## clean Ru(0001) surface, inhibitor layer of 3-hexyne (bound by hexyne → C6H9* + ½ H2), 1.57 nm² slab cell, inhibitor loading 0.6 molecules/nm²
r2SCAN+rVV10 results
mean C-Ru bond length to the surface: 2.18 angstrom
mean qB of the largest adsorbed fragment of each molecule: -0.67 e
μ_cell(inhibited) − μ_cell(uninhibited), positive for the positive end outward: 0.49 e Å